Calculated properties

According to DFT-r2SCAN, CdI2-type PdTe₂ has a length of lattice vector a of 4.066 Å, a unit-cell parameter c of 5.261 Å, a density of 7.972 g cm⁻³, an average nearest-neighbor distance ⟨dNN⟩ of 2.719 Å, a minimum first-shell distance around Pd of 2.719 Å and a distance from palladium to the furthest atom in its first coordination sphere of 2.719 Å. Experimentally, it has a = 4.04 Å (CdI2 type) and a density of 8.29 g/cm³ (CdI2 type, polycrystal).